Zr3Ir6Fe2Co (C2/m) by PET-OMat-S (machine-learned potential) (remark: without LO-TO splitting) → highest Γ-point phonon frequency 238 cm⁻¹